Simulation summary

(10-10) ErAuSn surface [P6_3mc, hexagonal], 4.0 Å film by PBEsol → work function Φ 4.17 eV
scandium monoarsenide, (001) thin film, about 14 Å thick, with Lu for the outermost Sc by PBEsol → work function Φ 4.16 eV
(1 1 0) Ru3RhAl4 surface [P4/mmm, tetragonal], 4.2 Å film by r2SCAN+SOC → work function Φ 4.76 eV
(10-10) Ti6ZnAs2 surface [P-62m, hexagonal], 11.9 Å film by HSE06 → work function Φ 3.71 eV